Simulation summary

Task: estimate the rev-vdW-DF2//r²SCAN+rVV10 result for the etch step (*Si)Si(OH)3 + HF(g) → *SiH + SiF(OH)3(g) (HF breaking the last Si-Si back bond; once the site has reacted with 2 H2O) on Si(100)-(2×1), with one H on each dimer atom (1.18 nm² cell) (remark: r2SCAN+rVV10 missed its lab check on barriers).
Answer: reaction barrier with respect to the adsorbed reactant 1.43 eV, ΔE_TS (relative to the separated reactants) 0.98 eV and reverse barrier from the adsorbed products 2.77 eV

Task: estimate the rev-vdW-DF2//r²SCAN+rVV10 result for the etch step (*O)GeF3 + HF(g) → *OH + GeF4(g) (HF breaking the last Ge-O back bond; once the site has reacted with 2 HF; Ge in place of the reacting Si atom; the site also has a dative bond to *OH) on (101) surface of α-cristobalite SiO2 with a single-silanol density of 4.9 nm⁻² (1.63 nm² surface cell) (remark: r2SCAN+rVV10 missed its lab check on barriers; the reference surface relaxed to a lower form; the saddle covers only part of the step).
Answer: reaction barrier measured from the adsorbed initial state 0.81 eV, ΔE_TS vs. isolated reactants 0.31 eV and overall energy barrier (largest increase from any state to a subsequent one, including desorption) 0.81 eV

Q: What does HSE06-D3(BJ)//r²SCAN+rVV10 with a CCSD(T) cluster correction give for the etch step (*N)2(*NH)SiF + CHF3(g) → (*N)2SiF2···*NH(CHF2) (CHF3 adding across the Si-N back bond (to *NH)) on (0001)-oriented β-Si3N4 capped with F and NH at respective areal densities of 6.0 and 6.0 per nm² (1.50 nm² surface cell) (remark: r2SCAN+rVV10 missed its lab check on barriers)?
A: The reaction barrier measured from the adsorbed initial state is 4.03 eV, the ΔE_TS vs. isolated reactants is 3.80 eV, the reverse barrier height is 0.77 eV and the overall barrier height (largest energy of any state relative to any preceding state) is 4.03 eV.

Q: What does optB88-vdW//r²SCAN+rVV10 give for the reaction SiCl4 → SiCl3* + Cl* on pristine Si0.5Ge0.5(100) with tilted dimers in a p(2×2) arrangement (1.22 nm² supercell) (remark: r2SCAN+rVV10 missed its lab check on barriers; a lower path may exist; one random arrangement of the alloy; the saddle covers only part of the step)?
A: The energy barrier with respect to the adsorbed state is 0.43 eV and the saddle-point energy relative to the isolated reactants is -0.13 eV.